We ran RPBE//rev-vdW-DF2 on NH3* → NH2* + H* on acac-precovered Ru(0001) (2.5 acac/nm²) (1.59 nm² cell, acac: acetylacetonate) (remark: the barrier may be too high, as the path starts above the reactants' lowest state; the clean surface's cell may differ in width) and found that its change in apparent activation energy relative to the clean surface, both measured from the gas phase is 0.47 eV.

When the reaction MoH2Cp2* → MoHCp2* + H* on Mo(110) precovered with 1.1 (Cp) per nm² (1.75 nm² cell) is calculated with r²SCAN+rVV10//rev-vdW-DF2 (remark: the same calculation in rev-vdW-DF2 missed its lab check on clean surfaces' barriers; the barrier may be far too high, as the path may not begin at the reactant's lowest pose; only an estimate, as no saddle converged; the clean surface's value is doubtful), the change in apparent activation energy relative to the clean surface, both measured from the gas phase is 0.30 eV.

When the reaction MoO2Cl2* → MoOCl2* + O* on Si-terminated tetragonal MoSi2(112) precovered with 16.9 Si per nm² (1.24 nm² cell) is calculated with RPBE//rev-vdW-DF2 (remark: the layer has a lower arrangement that the search missed; the saddle has no imaginary mode on a rigid slab; the surface itself rearranges; counts from the reactant's rearranged layer; the top may be too high, as its layer is in a higher form than the reactant's; the clean surface was searched harder than the layer; the saddle is mainly another motion than the bond's breaking; further bonds break past the saddle), the change in apparent activation energy relative to the clean surface, both measured from the gas phase is 0.43 eV.

When O2* → 2 O* on Cp-precovered Rh(111) (1.3 Cp/nm²) (1.57 nm² cell) is calculated with r²SCAN+rVV10//rev-vdW-DF2 (remark: the same calculation in rev-vdW-DF2 missed its lab check on clean surfaces' barriers; the slab's lower magnetic state isn't used; the clean surface's value is doubtful; the clean surface's cell may differ in width), the change in apparent activation energy relative to the clean surface, both measured from the gas phase is -0.16 eV.

When the reaction HCHO* → HCO* + H* on Ir(111) precovered with 13.6 F per nm² (1.03 nm² cell) is calculated with optB88-vdW//rev-vdW-DF2 (remark: the same calculation in rev-vdW-DF2 missed its lab check on clean surfaces' barriers; the clean surface's value is doubtful), the change in apparent activation energy relative to the clean surface, both measured from the gas phase is -0.25 eV.

We ran r²SCAN+rVV10//rev-vdW-DF2 on the reaction Cu(acac)2* → Cu(acac)* + acac* on Al-terminated θ-CuAl2(001) precovered with 21.9 Cu per nm² (1.83 nm² cell, acac: acetylacetonate) (remark: the same calculation in rev-vdW-DF2 missed its lab check on clean surfaces' barriers; the barrier may be far too high, as the path may not begin at the reactant's lowest pose; the surface itself rearranges; counts from the reactant's rearranged layer; the layer is metastable; the clean surface's value is doubtful; it binds differently on the clean surface) and found that its change in apparent activation energy relative to the clean surface, both measured from the gas phase is 0.53 eV.

When the reaction Ni(iPr-amd)2* → Ni(CH3CH(CH3)NC(CH3)NC(CH3)CH3)(iPr-amd)* + H* on Al/Ni-terminated NiAl(110) precovered with 12.2 Al per nm² (1.64 nm² cell, iPr-amd: N,N'-diisopropylacetamidinate) is calculated with RPBE//rev-vdW-DF2 (remark: the surface itself rearranges; the clean surface was searched harder than the layer), the change in apparent activation energy relative to the clean surface, both measured from the gas phase is -1.99 eV.

We ran optB88-vdW//rev-vdW-DF2 on the reaction Si2H6* + I* → SiH3SiH2* + HI* on Si-terminated TaSi2(10-12) precovered with 6.5 I per nm² (1.53 nm² cell) (remark: the same calculation in rev-vdW-DF2 missed its lab check on clean surfaces' barriers; the barrier may be too high, as the path starts above the reactants' lowest state; the surface itself rearranges; the layer rearranges into a higher form than its reference, and a lower one may exist; the search may have missed a lower arrangement of the layer; the clean surface was searched harder than the layer; only an estimate, as no saddle converged; it binds differently on the clean surface) and found that its change in apparent activation energy relative to the clean surface, both measured from the gas phase is 3.91 eV.